Computed values

r²SCAN predicts that Cl on O's site in amorphous InGaZnO4 of low density (5.53 g/cm³) (charge +1, as a chloride ion, with Cl bonded to In at 2.56 Å, In at 2.58 Å, Zn at 2.64 Å) (remark: a learned potential made the glass) has a highest harmonic wavenumber of the defect's atoms, with the host held of 262 cm-1 and a Bader charge of that Cl of -0.66 e.